{"formula": "Ca2Pb3O8", "sg": "C2/m", "case": "temperature: 300", "xc": "Boltzmann equation in PET-MAD, on a structure that the potential relaxed and DFT didn't", "average κ_L at 300 K (MLIP, BTE) [W/(m·K)]": 5.91, "lattice thermal conductivity along the most conductive direction at 300 K from the Boltzmann transport equation with a machine-learned potential [W/(m·K)]": 6.91, "lattice thermal conductivity along the least conductive direction at 300 K (BTE, machine-learned potential) [W/(m·K)]": 4.46, "ratio of κ_L along the most conductive direction to that along the least conductive at 300 K (Boltzmann transport, ML interatomic potential)": 1.55, "directionally averaged lattice thermal conductivity κ_L of the isotopically pure crystal at 300 K from the phonon BTE with an ML potential [W/(m·K)]": 5.93, "mean frequency-normalised phonon linewidth at 300 K from MLIP-based Boltzmann transport [%]": 1.99}
{"formula": "CaPtO2", "sg": "C2/m", "case": "temperature: 300", "xc": "Boltzmann equation in PET-MAD, on a structure that the potential relaxed and DFT didn't", "average κ_L at 300 K (MLIP, BTE) [W/(m·K)]": 21.04, "lattice thermal conductivity along the most conductive direction at 300 K from the Boltzmann transport equation with a machine-learned potential [W/(m·K)]": 40.43, "lattice thermal conductivity along the least conductive direction at 300 K (BTE, machine-learned potential) [W/(m·K)]": 8.11, "ratio of κ_L along the most conductive direction to that along the least conductive at 300 K (Boltzmann transport, ML interatomic potential)": 4.98, "directionally averaged lattice thermal conductivity κ_L of the isotopically pure crystal at 300 K from the phonon BTE with an ML potential [W/(m·K)]": 21.23, "mean frequency-normalised phonon linewidth at 300 K from MLIP-based Boltzmann transport [%]": 1.54}
{"formula": "Ba2LaPN4", "sg": "C2/m", "case": "temperature: 300", "xc": "Boltzmann equation in PET-MAD, on a structure that the potential relaxed and DFT didn't", "average κ_L at 300 K (MLIP, BTE) [W/(m·K)]": 2.55, "lattice thermal conductivity along the most conductive direction at 300 K from the Boltzmann transport equation with a machine-learned potential [W/(m·K)]": 3.22, "lattice thermal conductivity along the least conductive direction at 300 K (BTE, machine-learned potential) [W/(m·K)]": 2.19, "ratio of κ_L along the most conductive direction to that along the least conductive at 300 K (Boltzmann transport, ML interatomic potential)": 1.47, "directionally averaged lattice thermal conductivity κ_L of the isotopically pure crystal at 300 K from the phonon BTE with an ML potential [W/(m·K)]": 2.56, "mean frequency-normalised phonon linewidth at 300 K from MLIP-based Boltzmann transport [%]": 1.71}
{"formula": "YAuO2", "sg": "R-3m", "case": "temperature: 300", "xc": "Boltzmann equation in PET-MAD, on a structure that the potential relaxed and DFT didn't", "average κ_L at 300 K (MLIP, BTE) [W/(m·K)]": 12.56, "lattice thermal conductivity along the most conductive direction at 300 K from the Boltzmann transport equation with a machine-learned potential [W/(m·K)]": 14.48, "lattice thermal conductivity along the least conductive direction at 300 K (BTE, machine-learned potential) [W/(m·K)]": 11.60, "ratio of κ_L along the most conductive direction to that along the least conductive at 300 K (Boltzmann transport, ML interatomic potential)": 1.25, "directionally averaged lattice thermal conductivity κ_L of the isotopically pure crystal at 300 K from the phonon BTE with an ML potential [W/(m·K)]": 12.56, "mean frequency-normalised phonon linewidth at 300 K from MLIP-based Boltzmann transport [%]": 1.76}
{"formula": "LiAgSiP2", "sg": "I212121", "case": "temperature: 300", "xc": "Boltzmann equation in PET-MAD, on a structure that the potential relaxed and DFT didn't", "average κ_L at 300 K (MLIP, BTE) [W/(m·K)]": 1.92, "lattice thermal conductivity along the most conductive direction at 300 K from the Boltzmann transport equation with a machine-learned potential [W/(m·K)]": 2.33, "lattice thermal conductivity along the least conductive direction at 300 K (BTE, machine-learned potential) [W/(m·K)]": 1.66, "ratio of κ_L along the most conductive direction to that along the least conductive at 300 K (Boltzmann transport, ML interatomic potential)": 1.41, "directionally averaged lattice thermal conductivity κ_L of the isotopically pure crystal at 300 K from the phonon BTE with an ML potential [W/(m·K)]": 1.95, "mean frequency-normalised phonon linewidth at 300 K from MLIP-based Boltzmann transport [%]": 3.50}
{"formula": "CdZnS2", "sg": "P3m1", "case": "temperature: 300", "xc": "Boltzmann equation in PET-MAD, on a structure that the potential relaxed and DFT didn't", "average κ_L at 300 K (MLIP, BTE) [W/(m·K)]": 6.20, "lattice thermal conductivity along the most conductive direction at 300 K from the Boltzmann transport equation with a machine-learned potential [W/(m·K)]": 6.53, "lattice thermal conductivity along the least conductive direction at 300 K (BTE, machine-learned potential) [W/(m·K)]": 5.55, "ratio of κ_L along the most conductive direction to that along the least conductive at 300 K (Boltzmann transport, ML interatomic potential)": 1.18, "directionally averaged lattice thermal conductivity κ_L of the isotopically pure crystal at 300 K from the phonon BTE with an ML potential [W/(m·K)]": 6.42, "mean frequency-normalised phonon linewidth at 300 K from MLIP-based Boltzmann transport [%]": 1.95}
{"formula": "HfS2 (hafnium disulphide)", "sg": "P-3m1", "case": "temperature: 300", "xc": "Boltzmann equation in PET-OMAD, on a structure that the potential relaxed and DFT didn't", "average κ_L at 300 K (MLIP, BTE) [W/(m·K)]": 10.63, "lattice thermal conductivity along the most conductive direction at 300 K from the Boltzmann transport equation with a machine-learned potential [W/(m·K)]": 15.35, "lattice thermal conductivity along the least conductive direction at 300 K (BTE, machine-learned potential) [W/(m·K)]": 1.18, "ratio of κ_L along the most conductive direction to that along the least conductive at 300 K (Boltzmann transport, ML interatomic potential)": 13.02, "directionally averaged lattice thermal conductivity κ_L of the isotopically pure crystal at 300 K from the phonon BTE with an ML potential [W/(m·K)]": 10.71, "mean frequency-normalised phonon linewidth at 300 K from MLIP-based Boltzmann transport [%]": 3.05}
{"formula": "RbPaO3", "sg": "Pm-3m", "case": "temperature: 300", "xc": "Boltzmann equation in PET-MAD, on a structure that the potential relaxed and DFT didn't", "average κ_L at 300 K (MLIP, BTE) [W/(m·K)]": 4.00, "lattice thermal conductivity along the most conductive direction at 300 K from the Boltzmann transport equation with a machine-learned potential [W/(m·K)]": 4.00, "lattice thermal conductivity along the least conductive direction at 300 K (BTE, machine-learned potential) [W/(m·K)]": 4.00, "ratio of κ_L along the most conductive direction to that along the least conductive at 300 K (Boltzmann transport, ML interatomic potential)": 1.00, "directionally averaged lattice thermal conductivity κ_L of the isotopically pure crystal at 300 K from the phonon BTE with an ML potential [W/(m·K)]": 4.00, "mean frequency-normalised phonon linewidth at 300 K from MLIP-based Boltzmann transport [%]": 6.49}